Calculated properties

Task: estimate the r2SCAN meta-GGA result for the La-Ru-In compound La12Ru6In [Im-3, no. 204].
Answer: permittivity at 633 nm (ε1) -4.8 and permittivity at 633 nm (ε2) 25

Task: estimate the HSE06 hybrid DFT result for the Co-Pd compound Co2Pd [Fd-3m, no. 227].
Answer: theoretical band gap 0.00 eV

Task: estimate the r2SCAN shifted to the HSE06 gap result for RbFeTiS3 (rubidium iron titanium sulfide) [Cmcm, no. 63].
Answer: refractive index at 589 nm (along a) 2.54, refractive index at 589 nm (along b) 2.52 and refractive index at 589 nm (along c) 1.35

Task: estimate the r2SCAN meta-GGA result for VCu2 [I4/mmm].
Answer: absorption of a small sphere in water (400 to 700 nm) 14 μm²/μm³ and absorption of a small sphere in water (700 to 1350 nm) 5.7 μm²/μm³